DFT results

r²SCAN+rVV10 predicts that dimorphite (tetraarsenic trisulfide) has a bulk modulus K of 11 GPa. Experiment gives it a bulk modulus of 17 GPa (dimorphite, static compression).
DFT-r2SCAN gives Na4CdP2 [R-3m] a V/N of 26.3 Å^3/atom.
DFT-r2SCAN gives lead gallium oxide (PbGa$_2$O$_4$) [Ama2] a density of 6.43 g/cm³, an energy relative to competing phases of 1 meV per atom and an atomisation energy per atom of 4.68 eV/atom.
r²SCAN+rVV10 gives gallium tin oxide (Ga$_4$Sn$_3$O$_{12}$) [P$\bar{1}$] a density of 6.81 g/cm³, an energy relative to competing phases of 105 meV per atom and an atomisation energy per atom of 4.94 eV/atom.